Calculated properties

InP containing 1.5×10¹⁴ C atoms/cm³ and strained by +0.6%
functional: effective-mass theory with HSE06 parameters and dopant level
remark: the next with an even envelope
level spacing ΔE (ground to next level): 27.3 meV

GaAs containing 7.5×10¹⁴ Ge atoms/cm³ and strained by +0.6%
functional: VASP (r2SCAN)
remark: the next with an even envelope
level spacing ΔE (ground to next level): 19.1 meV